At the r2SCAN+U+rVV10 level, KNiBr3 (space group #62) shows a formation energy of -1.19 eV/atom.
At the DFT-r2SCAN level, BaAu2(CN)4 (space group I4/mmm) shows a formation energy of -0.14 eV/atom.
At the DFT-r2SCAN level, rubidium dihydrogen phosphate (space group #122) shows a formation energy of -1.95 eV/atom. In experiments on it, the formation enthalpy is -1569.7 kJ/mol (298 K).
At the DFT-r2SCAN level, K2BiGaF6 (space group P2/m) shows a formation energy of -2.67 eV/atom.
According to r2SCAN+rVV10, LaAlCrS4 (space group I4/mcm) has a formation energy of -1.59 eV/atom.
According to DFT-r2SCAN, europium thiosilicate (space group #11) has a formation energy of -1.77 eV/atom.
According to DFT-PBE, hcp Co (space group P63/mmc) has a formation energy of 0.00 eV/atom. Experiment gives Co (β, fcc, Fm-3m) a formation enthalpy of 0.11 kcal/mol (298 K, relative to α hexagonal Co).
According to r2SCAN+D4, lanthanum fluoride selenide (space group #194) has a formation energy of -3.37 eV/atom.